Compound & Case & Functional & Remark & Result \\
\hline
gaseous Ta(O)Me2 & name: dimethyloxotantalum & binary-encounter-Bethe (BEB) theory on Hartree-Fock orbitals with an ωB97M-V threshold & not checked against measurements; Hartree-Fock's electronic state may differ from DFT's & total cross section for ionization by electron impact at 50 eV 11.1 Å²; total cross section for ionization by electron impact at 70 eV 11.8 Å²; total cross section for ionization by electron impact at 100 eV 11.6 Å²; total cross section for ionization by electron impact at 200 eV 9.29 Å²; total cross section for ionization by electron impact at 500 eV 5.51 Å²; total cross section for ionization by electron impact at 1000 eV 3.35 Å² \\
gas-phase bond cleavage of the PH cation yielding P + H⁺ & - & ωB97M-V//ωB97X-D3(BJ) & not checked against measurements & energy change on dissociation at 0 K 6.59 eV \\
amorphous mixed oxide of indium, gallium and zinc in the atomic proportions 2:3:1 & H on metal at an O vacancy holding one H (charge -1; with two electrons trapped on metals) & LAK on r2SCAN geometries & such values missed their lab check, which had only other elements; a learned potential made the glass; most sites may ionize in a larger cell; some sites include a lasting rearrangement of the glass; most sites are probably less stable than at charge +1 & average absolute value of C_Q(²H) across 6 sites 0.091 MHz; lowest absolute value of C_Q(²H) across 6 sites 0.072 MHz; largest absolute ²H quadrupole coupling constant C_Q among 6 sites 0.114 MHz; site-to-site variation in the absolute ²H quadrupole coupling constant C_Q (1σ, 6 sites) 0.015 MHz \\
amorphous InGaZnO4 with a low mass density of 5.53 g cm⁻³ & O atom (bonded to 1 In and 2 Ga; 3.66 Å from the defect) at an O vacancy (charge 0; the missing O was bonded to 2 In and 1 Zn; nearest metals In at 1.6 Å, In at 1.9 Å, Zn at 3.4 Å, Zn at 3.4 Å and Zn at 3.5 Å) & HSE06 on r2SCAN geometries & such values missed their lab check; a learned potential made the glass & ¹⁷O quadrupole coupling constant (C_Q) 5.87 MHz \\